Simulation summary

ωB97M-V//r²SCAN+rVV10 run on SiO2(0001) (α-quartz) with a surface hydroxyl density of 9.7 nm⁻² in the form of geminal silanols, etch step (*O)2SiF2 + HF(g) → (*O)SiF3 + *OH (HF breaking the Si-O back bond, with a neighbouring group of the surface as the proton's relay), 1.44 nm² cell (remark: r2SCAN+rVV10 missed its lab check on barriers; a higher saddle may lie on the way; the saddle covers only a later part of the step) finished: E(TS) − E(adsorbed state) = 1.23 eV
HSE06 run on monoclinic HfO2 (space group P21/c), La on Hf's site next to Ta on Hf's site, charge +1, spin 1/2, about C1 symmetry, nucleus: Hf with 7 O at 2.03 to 2.28 Å, 3.89 Å from the atom with the most spin (remark: the isotropic part lacks core polarization) finished: isotropic component of the ¹⁷⁷Hf hyperfine tensor = 2.64 MHz, axial part (A∥ − A_iso)/2 of the ¹⁷⁷Hf hyperfine tensor = 2.87 MHz